Computed values

compound	space group	theory	modulus of elasticity in shear [GPa]	elastic modulus [GPa]
Ti<sub>8</sub>N<sub>5</sub>	P-4m2	r2SCAN	105	271
CaB<sub>5</sub>O<sub>7</sub>F<sub>3</sub>	Cmc2<sub>1</sub>	r2SCAN	41	96
Sr2Ag(BO3)2	C2/m	r2SCAN	29	77
lithium nitride hydride (Li<sub>4</sub>NH)	I4<sub>1</sub>/a	r2SCAN	18	48
MgSc<sub>2</sub>O<sub>4</sub>	Fd-3m	r2SCAN	81	207
SLAO (SrLaAlO<sub>4</sub>)	C2/m	r2SCAN	92	230
Hf3O	Cmmm	r2SCAN	95	236
LiW<sub>8</sub>Si<sub>16</sub>N<sub>32</sub>	Cm	r2SCAN	58	146
Cs<sub>5</sub>NiAs<sub>2</sub>	P-3m1	r2SCAN	4	11
Mg<sub>2</sub>TiSnO<sub>6</sub>	R-3	r2SCAN	89	227
KCa<sub>7</sub>InSn<sub>6</sub>Te<sub>7</sub>O<sub>42</sub>	P3	r2SCAN+rVV10	50	129
CuAl<sub>2</sub>PN<sub>4</sub>	Pmn2<sub>1</sub>	r2SCAN	119	302